Calculated properties

With r2SCAN ΔSCF on r2SCAN+rVV10 geometries, we obtain for a Hf atom (bonded to 3 N and 2 C, and to 2 O of the surface) of intact adsorbed HfCp(NMe2)3 on hydroxylated monoclinic HfO2(001), with 7.6 bridging OH per nm² (coverage 0.95 per nm²) (remark: not checked against measurements; partly dissociated, with a bond stretched by over 18%; at best metastable, as a reacted form is lower; less sure for a transition metal in a compound) a Hf 4f7/2 binding energy shift with respect to Hf coordinated by 3 N and 5 C in gas-phase CpHf(NMe2)3 of 0.25 eV, an initial-state part of the Hf 4f7/2 shift (relative to Hf bonded to 3 N and 5 C in gaseous HfCp(NMe2)3) of 1.18 eV and a final-state (screening) part of the Hf 4f7/2 shift (relative to Hf bonded to 3 N and 5 C in gaseous HfCp(NMe2)3) of -0.93 eV.